Compound  Space group  Case  Functional  Remark  Result
Si2N2O  Cmc21  indium atom occupying a silicon lattice site (InSi), 1 out of 16  hybrid DFT (HSE06)  -  theoretical widest gap in the density of states around E_F 5.654 eV; theoretical HOMO-LUMO gap 0.000 eV
ScSi2TaO8  I-4  neutral antisite tantalum on the silicon sublattice (TaSi) (site 1 of 2), supercell size: 24 atoms  hybrid DFT (HSE06)  -  theoretical widest gap in the density of states around E_F 4.290 eV; theoretical HOMO-LUMO gap 0.000 eV; total spin magnetic moment of the cell 1 μ_B; highest spin magnetic moment among all atomic sites 0.265 μ_B
Al2GaSc2N5  F222  -  DFT-PBEsol  doubtful: it relaxed to a cell whose proportions differ from the given one's by over 8%  theoretical band gap 2.1 eV
Ni3Pt5Si8  Pm  -  OFR2  -  N(E) within ~0.4 eV of E_F 0.268 states/eV per atom
Al4GaAs3Sb2  I-4m2  tin atom occupying an aluminum lattice site (SnAl) (site 1 of 2), 1 out of 20  r²SCAN+D3(BJ)  doubtful: it includes the strain energy of another functional's geometry  substitution energy E_sub 1.5 eV
TaIrCo  P63/mmc  -  GAM  -  N(E) within ~0.4 eV of E_F 0.709 states/eV per atom; G_H 143.9 GPa; Young's modulus (Voigt–Reuss–Hill average) 365.7 GPa; elastic stiffness c11 491.0 GPa; elastic stiffness c12 204.2 GPa; elastic stiffness c13 109.3 GPa
(110) InIrY2 surface  P4/mmm  9.7 Å thin film  DFT-PBEsol  -  E_surf 1.1 J m⁻²
Li4SrAs2  R-3m  -  DFT (r2SCAN)  -  enthalpy of formation -1.0 eV/atom
AlIn7P4As4  Cmm2  -  M08-HX  -  theoretical widest gap in the density of states around E_F 3.289 eV; theoretical HOMO-LUMO gap 3.289 eV
Bi2RhTi4  C2/c  neutral titanium vacancy (VTi), supercell size: 28 atoms  DFT (r2SCAN)  doubtful: the average over energy may be far from the value at the Fermi level itself, and can even change the other way  N(E) within ~0.4 eV of E_F 0.946 states/eV per atom
(001) Pd8NbTi2 surface  C2/m  6.0 Å thin film  optB88-vdW  -  N(E) within ~0.2 eV of E_F 0.693 states/eV per atom
MgZr2  -  (10-11) film, about 14 Å thick, with In for the outermost Mg  WC  -  work function Φ 3.5 eV
(110) Ag2Pt3 surface  I4/mmm  7.8 Å thin film  hybrid DFT (HSE06)  -  theoretical band gap 0.0 eV
Al2MgBa2As4  C2/m  neutral oxygen interstitial (O_i), supercell size: 36 atoms  DFT (r2SCAN)  -  maximum displacement of a host atom from its unrelaxed position 0.605 Å
In2AgNaTe4  I-4  neutral antisite silver on the indium sublattice (AgIn) (site 2 of 2), supercell size: 32 atoms  hybrid DFT (HSE06)  doubtful  total spin magnetic moment of the cell 0.250 μ_B; highest spin magnetic moment among all atomic sites 0.041 μ_B
(001) scheelite-type CrErO4 surface  -  5.6 Å thin film  hybrid DFT (HSE06)  doubtful  IP 6.7 eV